Calculated properties

| Crystal | Space group | Case | Method | Result |
|---|---|---|---|---|
| BaSrY2Al2Ti2O12 | Cm | (010) surface plane | DFT (r2SCAN) | surface energy 2.0 J/m² |
| RbTeO3 | Cc | - | DFT (r2SCAN) | formation energy -1.4 eV per atom |
| Sr4CdSi7 | P-6m2 | spin-orbit: if heavy | r2SCAN with the coupling to phonons | Sommerfeld coefficient γ in r2SCAN, with any correction for spin-orbit coupling 19.28 mJ/(mol K²) |
| LaAsSe | Pnma | temperature: 600, bands: hse06, carriers: holes, doping: 19 | r2SCAN's bands fitted to HSE06's (with spin-orbit coupling) | band gap of the bands used, in HSE06 with spin-orbit coupling 0.91 eV |
| Sc2TiN3 | P-3m1 | double counting: following, bands: r2scan, kelvin: 600, wavelength: 633 | r2SCAN+DMFT at 600 K with no U on the anions, paramagnetic, from the conductivity under 0.5 eV | plasma energy of the conductivity under 0.5 eV by DMFT 4.31 eV |
| TaNbWMo | F-43m | - | DFT (r2SCAN) | magnetic moment 0.0 μB per atom |
| HoSc2Fe9 | R-3m | - | DFT (r2SCAN) | volume 15 Å³ per atom |
| MgMo2N2S2 | P-3m1 | - | hybrid DFT (HSE06) | volume 14 Å³ per atom |
| MgCd5Si6P12 | P1 | - | HSEsol | magnetic moment 0.0 μB per atom |
| Li2BaW2O8 | C2/c | - | DFT (r2SCAN) | volume 17 Å³ per atom |
| BiRh3S6 | P-31c | temperature: 300 | r2SCAN+rVV10 | lattice thermal conductivity along c at 300 K by the Boltzmann equation in r2SCAN 2.75 W/(m K) |
| MgFe2As2 | P2/c | - | DFT (r2SCAN) | volume 18 Å³ per atom |
| Hf2O | Pnnm | - | DFT (r2SCAN) | bulk modulus 183 GPa |
| In2Al3BiSb4 | R3m | - | HSE06+D3 | volume 31 Å³ per atom |
| SrTa3O8 | Amm2 | - | DFT (r2SCAN) | computed band gap 0.0 eV |
| Ag2ZnGeTe4 | I-4 | - | DFT (r2SCAN) | magnetic moment 0.0 μB per atom |
| Cs4BaSr3Sb3AsO12 | P3 | - | G0W0 with spin-orbit coupling | computed band gap 5.0 eV |
| ReMnB2 | Pmc2_1 | - | DFT (r2SCAN) | volume 9 Å³ per atom |
| HfTi2B6 | R-3m | - | r2SCAN+rVV10 | volume 9 Å³ per atom |
| SrAuAl4 | Cmcm | (011) surface plane | DFT (r2SCAN) | surface energy 1.0 J/m² |
| Zn2GaAl2 | I4/mmm | spin-orbit: if heavy | isotropic Eliashberg theory in r2SCAN | superconducting temperature by isotropic Eliashberg theory 2.3 K |
| Zr6Ti2Re | R-3 | (11-23) surface plane | DFT (r2SCAN) | surface energy 1.8 J/m² |
| HgNiMn2O6 | R-3 | (0001) surface plane | r2SCAN+U | ionization energy 5.7 eV |
| Bi6ZrTe5 | P-3m1 | - | r2SCAN+rVV10 | formation energy -0.3 eV per atom |